rhombohedral AlGaSc2O6 (R3, no. 146) by PBE => V/N 10.6 Å³/atom
Ga2Se2Te, freestanding sheet by PET-OMAD-S (machine-learned potential) => mean in-plane stiffness (2D Young's modulus) 85.17 N/m